DFT results

Task: estimate the rev-vdW-DF2 result for RuOF<sub>4</sub> adsorbed on the Ru(0001) surface precovered with 23.6 × 10^14 B atoms/cm² (lateral cell area: 1.02 nm²) (remark: this method missed its lab check on clean surfaces; it may split as it lands; the layer has a lower arrangement that the search missed; the search may have missed a lower arrangement of the layer; it binds differently on the clean surface).
Answer: E<sub>ads</sub> − E<sub>ads</sub>(clean surface), positive if weaker -0.12 eV